| Crystal | Space group | System | Functional | Volume [Å³/atom] |
|---|---|---|---|---|
| Ba2CaTaO6 | C2/m | - | DFT-r2SCAN | 15 |
| RaSrSTe | P2/m, #10 | Pm chemical order, 67% hetero-pairs | DFT-PBEsol | 36 |